TlAg2C2O6 (P-1, no. 2) was studied in r2SCAN shifted to the HSE06 gap, where its long-wavelength index of refraction equals 3.13, its high-frequency relative permittivity equals 9.79, its n(589 nm) equals 1.39, its static electronic birefringence equals 2.269, its Δn at 589 nm equals 0.902 and its direct absorption onset at α = 1 μm⁻¹ equals 0.96 eV.